DFT results

Calculations on the lead scandium uranium sulfide Pb₂ScUS₆ in P2₁/c with DFT-r2SCAN yield an average Bader volume of Pb of 24.0 Å³, an average Bader volume of Sc of 10.2 Å³, an average Bader volume of U of 18.2 Å³ and an average Bader volume of S of 27.8 Å³.
Calculations on YAlGeO₅ in C2/c with DFT-r2SCAN yield an average Bader volume of Y of 12.6 Å³, an average Bader volume of Al of 3.2 Å³, an average Bader volume of Ge of 7.5 Å³ and an average Bader volume of O of 13.2 Å³.
With DFT-r2SCAN, we obtain for Sr2Ca6IrPt in Fm-3m an average Bader volume of Sr of 41.3 Å³, an average Bader volume of Ca of 21.9 Å³, an average Bader volume of Ir of 81.4 Å³ and an average Bader volume of Pt of 72.0 Å³.
Calculations on Y3Ni4Ge4 in Immm with DFT-r2SCAN yield an average Bader volume of Y of 15.3 Å³, an average Bader volume of Ni of 16.0 Å³ and an average Bader volume of Ge of 20.3 Å³.
With DFT-r2SCAN, we obtain for Bi2MgTiO6 in P21/c an average Bader volume of Bi of 16.5 Å³, an average Bader volume of Mg of 4.6 Å³, an average Bader volume of Ti of 6.8 Å³ and an average Bader volume of O of 12.7 Å³.
Calculations on Ca2Mg3Ir in P63/mmc with DFT-r2SCAN yield an average Bader volume of Ca of 16.2 Å³, an average Bader volume of Mg of 15.5 Å³ and an average Bader volume of Ir of 55.9 Å³.
Calculations on Pb₅MnSb₂O₁₁ in Cmcm with r2SCAN+U yield an average Bader volume of Pb of 22.7 Å³, an average Bader volume of Mn of 10.6 Å³, an average Bader volume of Sb of 9.2 Å³ and an average Bader volume of O of 13.4 Å³.
Calculations on Ti₆Ge₂Sb in P6̄2m with DFT-r2SCAN yield an average Bader volume of Ti of 12.8 Å³, an average Bader volume of Ge of 24.9 Å³ and an average Bader volume of Sb of 28.2 Å³.
With DFT-r2SCAN, we obtain for intermetallic Sc₄Mg₃In in R3̄m an average Bader volume of Sc of 16.5 Å³, an average Bader volume of Mg of 23.8 Å³ and an average Bader volume of In of 45.2 Å³.
Calculations on the yttrium niobium platinum silicide Y₂NbPt₃Si₄ in P4̄m2 with DFT-r2SCAN yield an average Bader volume of Y of 15.1 Å³, an average Bader volume of Nb of 15.8 Å³, an average Bader volume of Pt of 25.2 Å³ and an average Bader volume of Si of 13.8 Å³.
Calculations on the strontium palladium fluoride SrPdF₅ in C2/c with DFT-r2SCAN yield an average Bader volume of Sr of 17.4 Å³, an average Bader volume of Pd of 12.4 Å³ and an average Bader volume of F of 16.6 Å³.
Calculations on intermetallic FeCo₃Al₂ in P4/mmm with DFT-r2SCAN yield an average Bader volume of Fe of 10.6 Å³, an average Bader volume of Co of 15.8 Å³ and an average Bader volume of Al of 5.3 Å³.
With DFT-r2SCAN, we obtain for Ca3Ag in Cmcm an average Bader volume of Ca of 23.7 Å³ and an average Bader volume of Ag of 66.2 Å³.
With DFT-r2SCAN, we obtain for LaAu2ZnGe in I-4m2 an average Bader volume of La of 22.7 Å³, an average Bader volume of Au of 24.9 Å³, an average Bader volume of Zn of 14.4 Å³ and an average Bader volume of Ge of 18.0 Å³.
With DFT-r2SCAN, we obtain for the barium scandium oxide Ba₂Sc₂O₅ in C2/c an average Bader volume of Ba of 24.9 Å³, an average Bader volume of Sc of 10.0 Å³ and an average Bader volume of O of 17.8 Å³.
Calculations on C₂₀H₃₂Ag₂N₆O₆P₂ in P1̄ with r2SCAN+rVV10 yield an average Bader volume of Ag of 22.9 Å³, an average Bader volume of C of 8.7 Å³, an average Bader volume of P of 13.5 Å³, an average Bader volume of O of 17.6 Å³, an average Bader volume of N of 10.0 Å³ and an average Bader volume of H of 5.7 Å³.
Calculations on intermetallic Nb₂Au in I4/mmm with DFT-r2SCAN yield an average Bader volume of Nb of 16.4 Å³ and an average Bader volume of Au of 20.0 Å³.
Calculations on the tantalum gallium carbide Ta₄Ga₂C in Pbam with DFT-r2SCAN yield an average Bader volume of Ta of 15.8 Å³, an average Bader volume of Ga of 17.8 Å³ and an average Bader volume of C of 11.1 Å³.
With DFT-r2SCAN, we obtain for intermetallic Cu₅AgAl₂ in Pbam an average Bader volume of Cu of 13.8 Å³, an average Bader volume of Ag of 17.9 Å³ and an average Bader volume of Al of 8.1 Å³.
With DFT-r2SCAN, we obtain for intermetallic LaAu₂In₃ in C2/m an average Bader volume of La of 22.7 Å³, an average Bader volume of Au of 26.6 Å³ and an average Bader volume of In of 23.1 Å³.
With r2SCAN+rVV10, we obtain for Ca₂Mn₂Si₂C in I4/mmm an average Bader volume of Ca of 14.4 Å³, an average Bader volume of Mn of 11.0 Å³, an average Bader volume of Si of 29.4 Å³ and an average Bader volume of C of 11.9 Å³.
With r2SCAN+U, we obtain for Y₂CuB₄O₁₀ in P2₁/c an average Bader volume of Y of 12.0 Å³, an average Bader volume of Cu of 9.0 Å³, an average Bader volume of B of 1.2 Å³ and an average Bader volume of O of 11.7 Å³.
With r2SCAN+rVV10, we obtain for intermetallic BaPt₂Bi₂ in I4/mmm an average Bader volume of Ba of 26.5 Å³, an average Bader volume of Pt of 26.6 Å³ and an average Bader volume of Bi of 25.4 Å³.
With r2SCAN+rVV10, we obtain for the sodium lithium indium bromide Na₂LiInBr₄ in Cmcm an average Bader volume of Na of 9.6 Å³, an average Bader volume of Li of 3.6 Å³, an average Bader volume of In of 31.2 Å³ and an average Bader volume of Br of 41.5 Å³.
Calculations on the rubidium sodium arsenide RbNa₂As in Pmmn with r2SCAN+rVV10 yield an average Bader volume of Rb of 35.1 Å³, an average Bader volume of Na of 12.6 Å³ and an average Bader volume of As of 64.2 Å³.
Calculations on FePd4Zn3 in P4/mmm with DFT-r2SCAN yield an average Bader volume of Fe of 11.2 Å³, an average Bader volume of Pd of 16.6 Å³ and an average Bader volume of Zn of 11.2 Å³.
Calculations on AuScSnS3 in Pnma with DFT-r2SCAN yield an average Bader volume of Au of 24.7 Å³, an average Bader volume of Sc of 10.4 Å³, an average Bader volume of Sn of 20.8 Å³ and an average Bader volume of S of 26.0 Å³.
With DFT-r2SCAN, we obtain for the vanadium iron boride V₂FeB₂ in P4/mbm an average Bader volume of V of 8.6 Å³, an average Bader volume of Fe of 11.1 Å³ and an average Bader volume of B of 9.3 Å³.
Calculations on the thorium neptunium nitride Th₂NpN₅ in C2/c with DFT-r2SCAN yield an average Bader volume of Th of 19.0 Å³, an average Bader volume of Np of 14.6 Å³ and an average Bader volume of N of 14.2 Å³.
With DFT-r2SCAN, we obtain for TmZn5 in P63/mmc an average Bader volume of Tm of 16.5 Å³ and an average Bader volume of Zn of 16.2 Å³.
With r2SCAN+U, we obtain for the copper mercury nickel fluoride CuHgNiF₆ in P4₂nm an average Bader volume of Cu of 9.1 Å³, an average Bader volume of Hg of 17.8 Å³, an average Bader volume of Ni of 9.0 Å³ and an average Bader volume of F of 13.2 Å³.
With r2SCAN+rVV10, we obtain for C₁₀H₈I₂N₂O₂Pb in C2/c an average Bader volume of N of 9.8 Å³, an average Bader volume of H of 6.3 Å³, an average Bader volume of Pb of 25.7 Å³, an average Bader volume of C of 10.8 Å³, an average Bader volume of O of 14.2 Å³ and an average Bader volume of I of 52.2 Å³.